| crystal | case | functional | remark | result |
|---|---|---|---|---|
| pre-reaction complex of the gas-phase protolysis MoF5 + (CH3)2NNH2 → Mo(CH3N(CH3)NH)F4 + HF | doublet state | ωB97X-D3(BJ) | - | H-F bond distance (bond that forms during the reaction) 2.20 Å; Mayer bond order of the H–F bond formed in the reaction 0.00 |
| loss of one H atom from adsorbed HCOOH to the Ru(10-15) surface, leaving HCOO* and H*, at a CO precoverage of 8.9 per nm² | slab cell with a surface area of 1.35 nm² | harmonic transition-state theory on RPBE//rev-vdW-DF2 | the layer rearranges into a higher form than its reference, and a lower one may exist; the search may have missed a lower arrangement of the layer; the reactant is unbound in this method, so this means little | log10(k_1/s⁻¹), forward step, T = 200 °C 6.7; log10(k_1/s⁻¹), forward step, T = 300 °C 7.7; log10(k_1/s⁻¹), forward step, T = 400 °C 8.5 |
| short-circuited Rh(111)/Hf0.5Zr0.5O2(111)/Rh(111) capacitor with the film in the ferroelectric Pca2_1 phase | 6 cation planes thick, ordered alloy, fcc Rh strained to fit the film, abrupt single-domain model, polarization counted from cubic fluorite, with 1/2 O removed and 1/2 N added for each outermost cation at its top interface, polarized toward the top interface | RPBE on r²SCAN+rVV10 geometries | not checked against measurements | change in electron barrier height at the top interface relative to the stoichiometric interface -0.39 eV |
| a-InGaZnO (In:Ga:Zn = 10:1:1) | In atom (bonded to 5 O at 2.09 to 2.24 Å), pristine, quenched model 6 | r2SCAN | such values missed their lab check, which had only other elements; a learned potential made the glass | indium-115 quadrupolar coupling C_Q 339 MHz; asymmetry parameter of the nuclear quadrupole interaction 0.47 |
| second intermediate in the aqueous cleavage of the Si-O bond of SiF3-OAl(OH)3⁻ (a cluster model of a silicate of Al) by water (helped by H3PO4) | 3 further explicit waters, etchant at 1 mol/L, associative path; at this point: adduct | B3LYP-D4/C-PCM | - | Si–O(leaving group) distance 1.705 Å |
| amorphous InGaO_x (In/Ga = 3/1) | O atom (neighbours Ga at 1.85 Å (which has 5 O), In at 2.11 Å (6 O), In at 2.21 Å (7 O), In at 2.26 Å (5 O)), defect-free, melt-quenched sample 8, broadened by 1 eV, energy scale aligned to the experimental peak of ZnO | r²SCAN with half a core hole | not checked against measurements; a learned potential made the glass | cross section at the 1st of 3 maxima in the O K-edge NEXAFS spectrum 0.94 Mb; oxygen K-edge photoabsorption cross section at peak 2 of 3 1.04 Mb; oxygen K-edge X-ray absorption cross section at peak 3 of 3 0.89 Mb |
| interstitial O in amorphous Ga-Zn oxide (Ga:Zn = 1:1) | at a site where it rests at charge 0 as a peroxide ion, with O bonded to Ga at 1.92 Å, Ga at 1.93 Å, and O bonded to Zn at 2.04 Å, Zn at 2.13 Å, Fermi level at the conduction band minimum, against ½O2 | r2SCAN | a learned potential made the glass; not checked against measurements, and a related check on crystals missed; one site in one model; may include the glass's own relaxation; includes a lasting rearrangement of the glass | ΔE_f (charge -2) -1.61 eV |
| polar orthorhombic (Pca21) Hf0.5Zr0.5O2 with La on 6.25% of the cation sites and Cl on 3.12% of the anion sites | σ = 0, single SQS configuration, Hf15Zr15La2O62Cl2 | PBEsol | not checked against measurements | unit-cell dimension a 5.305 Å; b lattice parameter 5.097 Å; c-axis lattice constant 5.115 Å |
| gas-phase dissociation ScCl2(NEt2) → ScCl(NEt2) + Cl | - | r²SCAN-D4//ωB97X-D3(BJ) | not checked against measurements | bond dissociation energy at 0 K 5.30 eV |
| HfF3 adsorbed on the Si-terminated HfSi(210) surface (b < c < a) | - | detailed balance with unit sticking on rev-vdW-DF2 | this method missed its lab check on binding energies | lg(k_des/s⁻¹) at T = 200 °C -16.2; lg(k_des/s⁻¹) at T = 300 °C -10.3; lg(k_des/s⁻¹) at T = 400 °C -6.2 |
| hafnon (hafnium(IV) silicate) | N at the O position next to P at the Si position, charge -1, spin 1/2, about C1 symmetry, nucleus: O with 1 Si at 1.61 Å and 2 Hf at 2.17 to 2.18 Å, 2.17 Å from the atom with the most spin | PBEsol on HSE06 geometries | this charge is never the stable one; not a gapped ground state in this method | ¹⁷O A_iso 5.64 MHz; ¹⁷O dipolar hyperfine coupling T (A∥ = a_iso + 2T) -0.62 MHz; spin density integrated over the atom's Voronoi cell 0.026 electrons |
| low-cristobalite SiO2 (101) facet terminated by single silanols at 4.9/nm² | O atom (in C5H15N2O3Sn; bonded to 2 O) of the adsorbed product of the step O-SnMe(NMe2)2* + O3 → O-Sn(NMe2)2(OOOMe)* (earlier: SnMe(NMe2)3 binds at O-H and loses NMe2 as HNMe2), coverage = 0.61/nm2 | r²SCAN ΔSCF on r²SCAN+rVV10 geometries | not checked against measurements; the product may have lower forms | initial-state part of the O 1s shift (relative to O bonded to 2 O in gaseous O3) -4.39 eV |